Relaxed structures from a DFT study of the reaction SiH3Cl* → SiH3* + Cl* on Ni/Si-terminated NiSi(111) precovered with 8.6 CO per nm²

They can include metastable forms and reference structures, such as a clean host or a free molecule. Learned potentials proposed many of the starting structures, and made any amorphous part.

A slab (C10Ni42O10Si48), relaxed in rev-vdW-DF2 with the first 51 atoms held:
110
Lattice="12.2077 0 0 -3.6401 9.4845 0 0 0 25" pbc="T T F"
Si 10.925 0.632 6
Si 5.643 3.794 6
Si 0.36 6.955 6
Ni 10.224 2.833 6.214
Ni 4.942 5.995 6.214
Ni -0.341 9.156 6.214
Si 5.426 0.475 6.349
Si 0.144 3.637 6.349
Si 7.069 6.798 6.349
Si 1.746 1.488 6.425
Si 8.671 4.65 6.425
Si 3.389 7.811 6.425
Ni 3.874 2.291 6.56
Ni -1.409 5.453 6.56
Ni 5.516 8.614 6.56
Si 8.455 1.331 6.774
Si 3.172 4.492 6.774
Si -2.11 7.654 6.774
Ni 6.365 2.25 7.511
Ni 1.083 5.412 7.511
Ni 8.008 8.573 7.511
Ni -0.119 1.743 7.78
Ni 6.806 4.905 7.78
Ni 1.523 8.066 7.78
Si 9.998 2.662 8.517
Si 4.716 5.824 8.517
Si -0.567 8.985 8.517
Ni 2.372 1.702 8.731
Ni 9.297 4.863 8.731
Ni 4.015 8.025 8.731
Si 6.102 0.357 8.942
Si 4.499 2.505 8.866
Si 0.82 3.518 8.942
Si -0.783 5.667 8.866
Si 7.745 6.68 8.942
Si 6.142 8.828 8.866
Ni 8.229 1.16 9.077
Ni 2.947 4.321 9.077
Ni -2.336 7.483 9.077
Si 0.603 0.2 9.291
Si 7.528 3.361 9.291
Si 2.246 6.522 9.291
Ni 10.721 1.119 10.028
Ni 5.438 4.28 10.028
Ni 0.156 7.441 10.028
Ni 4.236 0.612 10.296
Ni -1.046 3.773 10.296
Ni 5.879 6.934 10.296
Si 2.147 1.531 11.033
Si 9.072 4.692 11.033
Si 3.789 7.854 11.033
Ni 1.426 3.715 11.183
Ni 8.351 6.871 11.209
Ni 6.688 0.59 11.255
Si 8.835 1.411 11.337
Si 3.572 4.519 11.367
Si -1.723 7.697 11.365
Si 5.162 2.394 11.538
Ni 2.03 6.305 11.518
Si 6.858 8.716 11.453
Ni 0.376 0.011 11.635
Ni 7.279 3.21 11.635
Si -0.087 5.517 11.566
Si 1.346 8.53 11.845
Si -0.325 2.244 11.854
Si 6.535 5.407 11.875
Ni -0.768 9.461 12.534
Ni 4.432 6.324 12.559
Ni 4.971 8.992 12.604
Ni 9.682 3.099 12.666
Ni 3.274 2.665 12.812
Ni -2.015 5.819 12.812
Si 1.251 3.611 13.505
Si 8.146 6.668 13.521
Si 6.33 0.457 13.592
Si 2.444 6.491 13.834
Si 1.02 0.458 13.922
Ni 5.697 2.694 13.942
Si 7.825 3.764 13.931
Si -1.061 7.583 13.912
Ni 7.392 8.902 13.91
Si 4 4.51 13.966
Si 9.431 1.282 14.128
Ni -0.538 2.167 14.201
Ni 0.257 5.683 14.196
Si 5.38 7.585 14.238
Ni 1.091 8.39 14.178
Ni 6.184 5.439 14.258
C 7.942 0.092 14.432
Si -1.577 4.274 14.384
Si 3.54 1.142 14.506
C -2.001 8.571 15.323
O 4.503 8.524 15.379
C 9.114 4.371 15.586
C 5.8 2.44 15.705
C 7.337 8.716 15.679
C 9.13 1.785 16.021
C -0.186 2.211 15.957
C 0.317 5.568 15.986
C 6.059 5.561 16.045
C 1.308 8.524 15.957
O -2.093 8.438 16.504
O 8.801 4.761 16.664
O 5.943 2.292 16.839
O 7.321 8.587 16.823
O 8.9 1.585 17.13
O 0.135 2.237 17.061
O 0.439 5.479 17.125
O 1.523 8.601 17.081
O 5.882 5.644 17.176
